Calculated properties

tetragonal CuO in No. 131 was studied in vdW-DF2, where its D(E) averaged from about 0.2 eV below to about 0.2 eV above EF equals 0.536 states/eV per atom and its Fermi velocity averaged over the Fermi surface equals 3.018 10⁵ m/s.
A 2D sheet of CdI2-type TiTe₂ (1L nanosheet) was studied in r2SCAN, where its D(E) averaged from about 0.2 eV below to about 0.2 eV above EF equals 0.414 states/eV per atom.
tetragonal ScNi₂Si₂(100) in No. 139 (7.6 Å thick layer) was studied in r2SCAN, where its D(E) averaged from about 0.2 eV below to about 0.2 eV above EF equals 0.645 states/eV per atom.
Within PBEsol, Ti5C2N3 in C2/m is found to have a D(E) averaged from about 0.2 eV below to about 0.2 eV above EF of 0.347 states/eV per atom.
Within PW91, the (110) surface of Heusler TiCo2Mn in Fm-3m (4.1 Å film) (remark: doubtful) is found to have a D(E) averaged from about 0.2 eV below to about 0.2 eV above EF of 0.974 states/eV per atom, a DOS spin polarization near EF of -7.79 % and a largest single-site spin moment (m_max) of 3.148 μB.
The (110) surface of B2 NiMn in Pm-3m (4.1 Å film) was studied in PBEsol, where its D(E) averaged from about 0.2 eV below to about 0.2 eV above EF equals 0.651 states/eV per atom, its DOS spin polarization near EF equals -18.61 % and its largest single-site spin moment (m_max) equals 3.493 μB.
The (111) surface of LuIn3 in Pm-3m (7.7 Å film) was studied in LDA (remark: doubtful), where its D(E) averaged from about 0.2 eV below to about 0.2 eV above EF equals 0.560 states/eV per atom.
monoclinic W₂MoSi₆ in No. 12 was studied in r²SCAN+SOC, where its D(E) averaged from about 0.2 eV below to about 0.2 eV above EF equals 0.071 states/eV per atom.
Within revPBE, the (110) surface of Cu in Fm-3m (3.8 Å film) (remark: doubtful) is found to have a D(E) averaged from about 0.2 eV below to about 0.2 eV above EF of 0.311 states/eV per atom.
Within LDA, the (100) surface of WMoSi4 in Cmmm (6.7 Å film) is found to have a D(E) averaged from about 0.2 eV below to about 0.2 eV above EF of 0.620 states/eV per atom.
monoclinic Mo₂SiGe in No. 4 was studied in r2SCAN, where its D(E) averaged from about 0.2 eV below to about 0.2 eV above EF equals 0.636 states/eV per atom.
Within PBEsol, cubic LiAg₂Ge in No. 225 is found to have a D(E) averaged from about 0.2 eV below to about 0.2 eV above EF of 0.254 states/eV per atom and a Fermi velocity averaged over the Fermi surface of 9.823 10⁵ m/s.